## Cu$_{4}$Cd$_{2}$SiGeS$_{8}$ (#6)
r2SCAN results
electron band mass: 0.20 m0

## Mg$_{2}$Ge$_{3}$O$_{8}$ (#12)
r2SCAN results
electron band mass: 0.34 m0

## LaYCu2S4 (P-3m1)
PBEsol results
electron band mass: 0.79 m0

## GaAl$_{3}$N$_{2}$P$_{2}$ (#6)
TASK results
electron band mass: 0.34 m0

## Na$_{2}$ZnSnSe$_{2}$S$_{2}$ (#5)
PBEsol results
electron band mass: 0.20 m0

## Na$_{2}$ZnSnSeS$_{3}$ (#8)
TASK results
electron band mass: 0.41 m0

## Sr3STe2 (P-3m1)
LDA results
electron band mass: 0.34 m0

## Na7TaO6 (R3)
OFR2 results
electron band mass: 0.43 m0

## Co$_{4}$S$_{3}$OCl$_{4}$ (#156)
PBEsol results
electron band mass: 1.66 m0

## InB$_{4}$N$_{5}$ (#44)
PBEsol results
electron band mass: 0.49 m0

## CsBeP (#187)
PBEsol results
electron band mass: 0.33 m0

## SrCaHgP$_{2}$ (#36)
PBEsol results
electron band mass: 0.14 m0

## GaAl$_{2}$N$_{3}$ (#119), ε$_{biax}$ = -2% in the (001) plane
MS2 results
electron band mass: 0.38 m0

## Rb$_{2}$CaThS$_{4}$ (#10)
r2SCAN+rVV10 results
electron band mass: 0.74 m0

## MgLu$_{2}$O$_{4}$ (#74)
PBEsol results
electron band mass: 0.36 m0

## LaYAg$_{2}$Te$_{4}$ (#4)
r2SCAN+D3(BJ) results
electron band mass: 0.68 m0

## CsRbK$_{2}$O$_{4}$ (#5)
r2SCAN results
electron band mass: 1.02 m0

## BaSrLa2Se6 (Cm)
optB88-vdW results
remark: doubtful
electron band mass: 1.68 m0

## Li$_{4}$CdN$_{2}$ (#166)
r2SCAN results
electron band mass: 0.62 m0

## ZnCd$_{3}$Te$_{4}$ (#156)
LDA results
electron band mass: 0.07 m0

## YSc$_{2}$In$_{3}$TeS$_{5}$ (#8)
PBEsol results
electron band mass: 0.73 m0

## CsNaMg$_{2}$Sb$_{2}$ (#164)
PBEsol results
electron band mass: 0.30 m0

## KAgPo (#129)
rSCAN results
electron band mass: 0.08 m0

## In$_{5}$As$_{4}$Sb (#119)
HISS+SOC results
electron band mass: 0.03 m0

## CsKGaInCl6 (R3)
optB88-vdW results
electron band mass: 0.42 m0

## Ga$_{4}$AlP$_{2}$As$_{3}$ (#160)
AK13 results
electron band mass: 0.17 m0

## Ag$_{4}$LiI$_{5}$ (#166)
r2SCAN results
electron band mass: 0.34 m0

## Sr$_{2}$PdPtH$_{8}$ (#12)
r2SCAN results
electron band mass: 0.32 m0

## LiY$_{2}$RuO$_{6}$ (#14)
r2SCAN results
remark: not the ground state; doubtful
electron band mass: 1.92 m0

## CrGe$_{2}$ (#180)
PBEsol results
remark: doubtful: the gap is so narrow that the bands may be inverted
electron band mass: 0.99 m0

## Rb2AgSb (Cmcm)
r2SCAN results
electron band mass: 0.51 m0

## Ca3VO4 (P2/c)
PBEsol results
remark: doubtful
electron band mass: 0.99 m0